DFT results

Crystal; Space group; System; experimental value; Theory; Remark; Result
monoclinic GdY3Al4O12; No. 6; -; -; r²SCAN; doubtful; directionally averaged hole effective mass (harmonic mean) 1.077 m_e
orthorhombic LiNi2; No. 62; on the lattice of MgNi2; -; AM05; -; magnetization M 0.3 μB/atom
orthorhombic RuCoNiSi6; No. 44; at 6 GPa; -; GGA-PBEsol; -; cell volume per atom 13 Å³ per atom
C12Br8N4S2; C2/m; -; -; r2SCAN+D3(BJ); -; "mass per unit volume 3.118 g/cc; mean nearest-neighbour distance 1.553 Å; cell length a 10.16 Å; lattice parameter b 7.121 Å; cell length c 13.32 Å; β angle of the conventional unit cell 92.48 °"
monoclinic CuHg2InS4; No. 8; -; -; GGA-PBEsol; -; "power reflection coefficient at 589 nm 30.30 %; RI at 589 nm 3.269; absorption index k at 589 nm 0.733; RI at 193 nm 2.077; absorption index k at 193 nm 1.681"
monoclinic FePdSe4; No. 14; -; -; r²SCAN; -; lowest optical phonon frequency at Γ (imaginary shown as negative) 84.96 cm-1
RbLiMgSe2; I-4m2; -; -; GGA-PBEsol; -; lowest optical phonon frequency at Γ (imaginary shown as negative) 54.12 cm-1
monoclinic Ba2BiTaO6; -; +2% uniaxial strain along [100], other dimensions held; -; GGA-PBEsol; -; "strain energy 3.789 meV/atom; stress along the uniaxial loading direction (positive for tension) 4.183 GPa"
tetragonal Al4PAsSb2; No. 121; -; -; TASK; -; directionally averaged hole effective mass (harmonic mean) 0.298 m_e
tetragonal YOs2Ge2; No. 139; -; -; LDA; -; lowest optical phonon frequency at Γ (imaginary shown as negative) 83.90 cm-1
monoclinic Ir7Al3; No. 12; -1% biaxial strain in the (010) plane; -; r²SCAN; -; "DOS within ~0.2 eV of E_F 0.437 states/eV per atom; strain energy 4.252 meV/atom; ⟨σ_∥⟩ (tension positive) -4.987 GPa"
tetragonal CaTiO3; I4/mcm; -; CaTiO3 (orthorhombic perovskite, Pnma): smallest direct gap 3.5 eV (Gamma-Gamma, approximate); r2SCAN0; -; calculated minimum direct band gap 4.923 eV
cubic LuMg2La; No. 225; -; -; LDA; -; "DOS within ~0.2 eV of E_F 1.044 states/eV per atom; average Fermi velocity 3.176 10⁵ m/s"
TaIr2; Fd-3m; -; -; MACE-MPA-0 (machine-learned potential); -; "longitudinal wave velocity of the polycrystalline aggregate 4.911 km s⁻¹; isotropic aggregate V_S 2.309 km s⁻¹; Debye temperature (elastic) 307.1 K"
orthorhombic Sc6ZrTa; No. 25; -; -; MACE-MPA-0 (machine-learned potential); -; "G_Hill 45.67 GPa; E_Hill 111.5 GPa; Poisson's ratio (Hill) 0.221; longitudinal wave velocity of the polycrystalline aggregate 5.044 km s⁻¹; isotropic aggregate V_S 3.020 km s⁻¹; Debye temperature (elastic) 352.6 K"
MoTe2; -; sheet, +3.2% biaxial strain in its plane; -; AM05; -; "strain energy 26.24 meV/atom; average in-plane stress σ_2D (+ tensile, − compressive) 3.365 N/m"
orthorhombic MnFe8Ni3; No. 47; at 10 GPa; -; HSE03; -; cell volume per atom 12 Å³ per atom
cubic Sr4SO3; No. 215; -; -; B1WC; -; cell volume per atom 24 Å³ per atom
Co2Pt2PdNi; P4mm; -; -; SCAN+rVV10; -; magnetization M 1.0 μB/atom
monoclinic Cs2K2Zn4Sb3P; No. 8; +2.4% uniaxial strain along [001]; -; HSE; -; calculated energy band gap 0.6 eV
orthorhombic MoRu4Co3; No. 35; -; -; r²SCAN; -; magnetization M 0.5 μB/atom
tetragonal V4CrCo3; No. 123; +1% biaxial strain in the (001) plane; -; GGA-PBEsol; -; out-of-plane strain normal to (001) -1.102 %
orthorhombic KAsSe3; No. 71; -; -; r²SCAN; doubtful; directionally averaged hole effective mass (harmonic mean) 0.701 m_e
monoclinic Ni4AuIn; No. 12; at 2.5 GPa; -; BEEF-vdW; -; DOS within ~0.2 eV of E_F 1.313 states/eV per atom